Simulation summary

formula; space group; system; theory; remark; surface formation energy [J m-2]
Au2 Na1; Fd-3m; (311) surface; DFT (r2SCAN); -; 0.8
Ge2 Ni4 Sc1; P4_2/mnm; (100) surface, spin-restricted; DFT (r2SCAN); -; 1.9
Ir3 Mg1 O6; P2_1; (010) surface; DFT (r2SCAN); -; 1.5
Hf2 Ni1; I4/mcm; (332) surface, spin-restricted; DFT (r2SCAN); -; 2.1
P4 Th3; I-43d; (321) surface; DFT (r2SCAN); -; 1.3
Tl2S3; P3m1; (0001) surface; DFT (r2SCAN); may be polar; 0.1
F7 In2 Tl1; Cmmm; (110) surface; r2SCAN+rVV10; -; 0.4
Cu2 O7 Th1 Ti2; Pnnm; (112) surface; DFT (r2SCAN); -; 1.0